Calculated properties

compound & system & method & remark & surface stress along the 5.09 Å cell edge (tensile positive) [N/m] & diagonal component of the surface stress tensor perpendicular to the 5.09 Å lattice vector (tension taken as positive) [N/m] & absolute shear surface stress along the 5.09 Å lattice vector [N/m] \\
\hline
unsupported (011) nanosheet comprising 8 cationic layers of m-HfO$_2$ (P21/c) & HF uptake: 3 per 37 Å² per face & r2SCAN+rVV10 & not checked against measurements & -0.53 & 0.22 & 0.30 \\